{"formula": "AgNb2O6", "sg": "Immm", "xc": "DFT-HSE06", "calculated minimum direct energy gap [eV]": 1.78}
{"formula": "Mg6TiO8", "sg": "P4332", "xc": "DFT-HSE06", "calculated minimum direct energy gap [eV]": 5.26, "D_calc [g/cm3]": 3.62, "decomposition energy (negative if stable) [meV per atom]": 50}
{"formula": "InAlO3", "sg": "R3c", "xc": "DFT-HSE06", "calculated minimum direct energy gap [eV]": 4.12}
{"formula": "SnSiO3", "sg": "P21/c", "xc": "DFT-HSE06", "calculated minimum direct energy gap [eV]": 4.02, "calculated E_g (with SOC) [eV]": 3.54, "D_calc [g/cm3]": 4.02, "decomposition energy (negative if stable) [meV per atom]": 55}
{"formula": "zinc-blende Ge0.5Si0.5", "measured": "Ge0.5Si0.5 (alloy, amorphous): optical gap 1.45 eV (film, hydrogenated a-Si,Ge:H, about 50 at.% Ge, glow discharge, Tauc plot)", "xc": "DFT-HSE06", "calculated minimum direct energy gap [eV]": 2.50, "calculated E_g (with SOC) [eV]": 1.04, "D_calc [g/cm3]": 3.91, "decomposition energy (negative if stable) [meV per atom]": 18}
{"formula": "Ba2Ca3Si2N6", "sg": "C2/c", "xc": "DFT-HSE06", "calculated minimum direct energy gap [eV]": 3.07, "calculated E_g (with SOC) [eV]": 2.80}
{"formula": "AlVO3", "sg": "R-3", "xc": "DFT-HSE06", "calculated minimum direct energy gap [eV]": 3.20, "D_calc [g/cm3]": 4.51, "decomposition energy (negative if stable) [meV per atom]": 21}
{"formula": "ordered BeSe0.5S0.5", "sg": "P3m1", "xc": "DFT-HSE06", "calculated minimum direct energy gap [eV]": 4.84, "calculated E_g (with SOC) [eV]": 3.76, "D_calc [g/cm3]": 3.42, "decomposition energy (negative if stable) [meV per atom]": 25}
{"formula": "magnesium carbonate (MgCO3)", "sg": "Pnma", "xc": "DFT-HSE06", "calculated minimum direct energy gap [eV]": 6.51}
{"formula": "Lu2WO6", "sg": "P42/mnm", "xc": "r2SCANh", "calculated minimum direct energy gap [eV]": 3.97, "D_calc [g/cm3]": 9.02, "decomposition energy (negative if stable) [meV per atom]": 73}
{"formula": "Sb4Si3O12", "sg": "I-43d", "xc": "DFT-HSE06", "calculated minimum direct energy gap [eV]": 5.39, "calculated E_g (with SOC) [eV]": 5.31}
{"formula": "Ag2GeTeS2", "sg": "Imm2", "xc": "DFT-HSE06", "calculated minimum direct energy gap [eV]": 0.98}
{"formula": "Ca2BeAs2", "sg": "Ibam", "xc": "DFT-HSE06", "calculated minimum direct energy gap [eV]": 1.58, "calculated E_g (with SOC) [eV]": 1.17}
{"formula": "CaMg3Te4", "sg": "R-3m", "xc": "DFT-HSE06", "calculated minimum direct energy gap [eV]": 2.73, "calculated E_g (with SOC) [eV]": 1.92}
{"formula": "CeTh3O8", "sg": "I-43m", "xc": "DFT-HSE06", "calculated minimum direct energy gap [eV]": 3.60}
{"formula": "Y2CrO6", "sg": "Pnma", "xc": "DFT-HSE06", "calculated minimum direct energy gap [eV]": 3.32}
{"formula": "copper monoxide (CuO)", "sg": "P42/mmc", "xc": "DFT-HSE06", "calculated minimum direct energy gap [eV]": 3.09}
{"formula": "anti-K2NiF4-type Sr4Sb2O", "xc": "DFT-HSE06", "calculated minimum direct energy gap [eV]": 1.69, "calculated E_g (with SOC) [eV]": 1.35}
{"formula": "Zn3Ga6Al4Ge3P16", "sg": "P-43n", "xc": "DFT-HSE06", "calculated minimum direct energy gap [eV]": 2.23}
{"formula": "TaVO5", "sg": "Pnma", "xc": "r2SCAN+U+rVV10", "calculated minimum direct energy gap [eV]": 2.60}
{"formula": "Ca3SnS4", "sg": "I4132", "xc": "DFT-HSE06", "calculated minimum direct energy gap [eV]": 2.99, "calculated E_g (with SOC) [eV]": 2.65}
{"formula": "SrCaAlTaO6", "sg": "I-4", "xc": "DFT-r2SCAN", "calculated minimum direct energy gap [eV]": 4.40}
{"formula": "In2WN4", "sg": "R-3", "xc": "DFT-HSE06", "calculated minimum direct energy gap [eV]": 3.18, "calculated E_g (with SOC) [eV]": 3.18, "D_calc [g/cm3]": 6.70, "decomposition energy (negative if stable) [meV per atom]": 116}
{"formula": "Ni3Al4O9", "sg": "C2/m", "xc": "DFT-HSE06", "calculated minimum direct energy gap [eV]": 5.05}